HSE predicts that the (1 0 0) face of tetragonal BaGeInPd$_2$ (P4/nmm, tetragonal) (6.7 Å slab) has an average DOS within approximately ±0.2 eV of the Fermi level of 0.435 states/eV per atom. MS-B86bl gives the (100) surface of Ti2Ni2Al (P4/mbm) (10.1 Å film) an average DOS within approximately ±0.2 eV of the Fermi level of 0.910 states/eV per atom. GGA-PBEsol gives the (1 1 0) face of cubic Al$_2$CuNi (Fm$\bar{3}$m, cubic) (8.2 Å slab) (remark: doubtful) an average DOS within approximately ±0.2 eV of the Fermi level of 0.369 states/eV per atom. DFT-LDA predicts that the (1 1 0) face of tetragonal AuMgY$_2$ (P4/mmm, tetragonal) (12.9 Å slab) has an average DOS within approximately ±0.2 eV of the Fermi level of 1.038 states/eV per atom. optB88-vdW gives a film, in (0001) orientation, of Co$_3$Fe$_2$ (roughly 8 Å in thickness, a {111} face of the cubic parent, outermost cobalt substituted with manganese) an average DOS within approximately ±0.2 eV of the Fermi level of 0.971 states/eV per atom, a spin polarization near the Fermi level of -60.93 % and a maximum local spin moment of 4.060 Bohr magnetons. r²SCAN gives the (1 0 0) face of tetragonal NpOSe (P4/nmm, tetragonal) (9.5 Å slab) (remark: doubtful) an average DOS within approximately ±0.2 eV of the Fermi level of 0.384 states/eV per atom and a spin polarization near the Fermi level of 100 %. HSE gives the (1 0 1) face of tetragonal Ga$_5$La$_4$Y (P4/mmm, tetragonal) (10.8 Å slab) an average DOS within approximately ±0.2 eV of the Fermi level of 0.596 states/eV per atom. r²SCAN predicts that a 2D form of orthorhombic ScTe$_3$ (Cmcm, orthorhombic) (1 layer thick) has an average DOS within approximately ±0.2 eV of the Fermi level of 0.217 states/eV per atom. r²SCAN gives the (010) surface of La2Co2Ge2N (C2/m) (9.8 Å film) an average DOS within approximately ±0.2 eV of the Fermi level of 0.812 states/eV per atom. DFT-LDA gives YTaGe (P4/nmm) an average DOS within approximately ±0.2 eV of the Fermi level of 1.005 states/eV per atom. r²SCAN gives the (11$\bar{2}$0) face of trigonal Co$_3$NiRh$_2$ (P3m1, trigonal) (6.4 Å slab) an average DOS within approximately ±0.2 eV of the Fermi level of 0.944 states/eV per atom, a spin polarization near the Fermi level of -34.32 % and a maximum local spin moment of 2.173 Bohr magnetons. DFT-LDA gives a film, in (100) orientation, of CrP$_2$ (thickness ≈ 7 Å, Mo substituted for the outermost Cr) an average DOS within approximately ±0.2 eV of the Fermi level of 0.537 states/eV per atom.